DFT results

SnGeS2 in Pmc21, sheet, 2 layers
functional: rev-vdW-DF2
remark: doubtful
ionization potential: 5.16 eV